DFT results

YAg6Al4 [P-6m2], neutral Al vacancy (10-fold site), 33-atom cell, from the pure elements by r2SCAN+SOC (remark: doubtful: it includes the strain energy of another functional's geometry) → defect formation energy 1.28 eV
TlCsO$_2$ [R$\bar{3}$m, rhombohedral], Vac$_{Tl}$ (q = 0) center, 28-atom supercell, referenced to the pure elements by PET-OMat-S+D3(BJ) (machine-learned potential) → defect formation energy 5.65 eV
ordered Cd$_{0.4}$Zn$_{0.6}$S$_{0.2}$Se$_{0.8}$ [C2, monoclinic], Zn$_{Cd}$ (q = 0) center, 40-atom supercell, referenced to the pure elements by HSE06 hybrid DFT → defect formation energy -0.19 eV
RuI$_3$ [P$\bar{3}$1m, trigonal], Vac$_{Ru}$ (q = 0) center, in the iodine-rich limit, using a cell of 24 atoms by PET-OMat-S (machine-learned potential) (remark: doubtful: it includes the strain energy of another functional's geometry) → defect formation energy -0.13 eV
ZnTi$_4$N$_2$ [Cmcm, orthorhombic], Vac$_{N}$ (q = 0) center, 42-atom supercell, referenced to the pure elements by MACE-MPA-0 (machine-learned potential) → defect formation energy 4.18 eV
Al$_6$Ag [I4/mmm, tetragonal], Vac$_{Al}$ (q = 0) center (site 3 of 3), in the silver-rich limit, using a cell of 35 atoms by PET-MAD-S 1.6 (machine-learned potential) → defect formation energy 0.69 eV
ordered LaPd$_2$Ge$_{1.5}$Si$_{0.5}$ [P$\bar{4}$m2, tetragonal], Vac$_{La}$ (q = 0) center, 30-atom supercell, referenced to the pure elements by HSE06 hybrid DFT (remark: doubtful: it includes the strain energy of another functional's geometry) → defect formation energy 4.84 eV
MnAt$_2$ [C2/m, monoclinic], Mn$_{i}$ (q = 0) center, in the manganese-rich limit, using a cell of 36 atoms by r2SCAN+rVV10 → defect formation energy 2.39 eV
Mg5Ni3O8 [R-3m], neutral O vacancy (next to 3 Mg and 3 Ni), 32-atom cell, from the pure elements by r2SCAN meta-GGA → defect formation energy 5.77 eV
Rh$_3$FeSc$_4$ [I4/mmm, tetragonal], Sc$_{Rh}$ (q = 0) center (site 2 of 2), 32-atom supercell, referenced to the pure elements by PET-MAD-S 1.6 (machine-learned potential) → defect formation energy 2.95 eV
AuPd$_2$Si$_4$ [R$\bar{3}$m, rhombohedral], Pd$_{Si}$ (q = 0) center (6-fold site), 28-atom supercell, referenced to the pure elements by HSE06 hybrid DFT (remark: doubtful: it includes the strain energy of another functional's geometry) → defect formation energy -0.46 eV
Nb4B2SnGe [P-6m2], neutral O interstitial, 32-atom cell, from the pure elements by DFT (PBEsol) → defect formation energy -1.34 eV
ordered ScSe$_{0.8}$S$_{0.2}$ [Immm, orthorhombic], Vac$_{Se}$ (q = 0) center (site 2 of 2), 30-atom supercell, referenced to the pure elements by r2SCAN+SOC (remark: doubtful: it includes the strain energy of another functional's geometry) → defect formation energy 3.97 eV
PtMo$_2$Nb [P4$_2$/mmc, tetragonal], Vac$_{Mo}$ (q = 0) center, 32-atom supercell, referenced to the pure elements by optPBE-vdW (remark: doubtful: it includes the strain energy of another functional's geometry) → defect formation energy 2.01 eV
Al$_2$GaPSb$_2$ [P3m1, trigonal], Ga$_{i}$ (q = 0) center, 54-atom supercell, referenced to the pure elements by HSE06 hybrid DFT (remark: doubtful) → defect formation energy 1.78 eV
GaIn$_4$Hf$_2$ [P4/mbm, tetragonal], In$_{Hf}$ (q = 0) center, 28-atom supercell, referenced to the pure elements by DFT-LDA (remark: doubtful: it includes the strain energy of another functional's geometry) → defect formation energy 1.43 eV
SnPb$_3$SSe$_3$ [Pmm2, orthorhombic], S$_{i}$ (q = 0) center, 32-atom supercell, referenced to the pure elements by optPBE-vdW (remark: doubtful: it includes the strain energy of another functional's geometry) → defect formation energy 1.33 eV
W$_2$TaTi [P4mm, tetragonal], W$_{Ti}$ (q = 0) center, 32-atom supercell, referenced to the pure elements by r2SCAN meta-GGA → defect formation energy -0.56 eV
Bi$_2$Mn$_2$Ra [I4/mmm, tetragonal], Vac$_{Bi}$ (q = 0) center, 25-atom supercell, referenced to the pure elements by r2SCAN meta-GGA (remark: doubtful: it includes the strain energy of another functional's geometry) → defect formation energy 2.31 eV
Sr2MnSi2O7 [P-421m], neutral Cu interstitial, 48-atom cell, from the pure elements by DFT (PBEsol) → defect formation energy 2.80 eV
YLi$_2$RbCl$_6$ [R$\bar{3}$, rhombohedral], Vac$_{Li}$ (q = 0) center, 40-atom supercell, referenced to the pure elements by DFT (PBEsol) → defect formation energy 5.01 eV
Ti5Nb3C2N6 [Pm], neutral Nb vacancy (next to 1 C and 5 N), 32-atom cell, from the pure elements by r2SCAN meta-GGA → defect formation energy 2.21 eV
Fe$_4$CaSb$_{12}$ [Im$\bar{3}$, cubic], Vac$_{Sb}$ (q = 0) center, 34-atom supercell, referenced to the pure elements by r2SCAN+rVV10 (remark: doubtful: it includes the strain energy of another functional's geometry) → defect formation energy 2.34 eV
ordered GaP$_{0.625}$Sb$_{0.375}$ [Pm, monoclinic], Vac$_{Ga}$ (q = 0) center (site 5 of 8), 32-atom supercell, referenced to the pure elements by r2SCAN meta-GGA (remark: doubtful) → defect formation energy 3.44 eV
Nb5Pt4Cu [P4/mmm], neutral Pt vacancy (site 1 of 2), 40-atom cell, from the pure elements by r2SCAN+SOC (remark: doubtful: it includes the strain energy of another functional's geometry) → defect formation energy 3.50 eV
AgZn4 [C2/m], neutral Zn-on-Ag antisite, 30-atom cell, Zn-rich by PET-OMat-S (machine-learned potential) → defect formation energy 0.14 eV
SnAlV$_6$ [Pm$\bar{3}$, cubic], Va$_{Al}$ (q = 0) center, 32-atom supercell, referenced to the pure elements by r2SCAN+SOC → defect formation energy 4.27 eV
Al$_4$CdP$_4$Se [R3m, rhombohedral], P$_{Al}$ (q = 0) center (site 1 of 4), 40-atom supercell, referenced to the pure elements by DFT (PBEsol) → defect formation energy 2.62 eV
CoYBN [P4/nmm, tetragonal], Co$_{Y}$ (q = 0) center, 32-atom supercell, referenced to the pure elements by PET-OMat-S (machine-learned potential) → defect formation energy 5.38 eV
Co$_3$Rh$_3$WTi [P$\bar{4}$m2, tetragonal], Vac$_{Co}$ (q = 0) center (next to 4 Co, 4 Rh and 4 W), 32-atom supercell, referenced to the pure elements by HSE06 hybrid DFT (remark: doubtful: it includes the strain energy of another functional's geometry) → defect formation energy 1.94 eV
Al$_3$FeSc$_{12}$ [P4/mmm, tetragonal], Fe$_{Sc}$ (q = 0) center (site 2 of 5), 32-atom supercell, referenced to the pure elements by PET-OMat-S (machine-learned potential) → defect formation energy 0.59 eV
Pb$_6$S$_2$SeTe$_3$ [C2/m, monoclinic], Vac$_{Pb}$ (q = 0) center (site 2 of 2), 36-atom supercell, referenced to the pure elements by DFT-LDA (remark: doubtful: it includes the strain energy of another functional's geometry) → defect formation energy 2.02 eV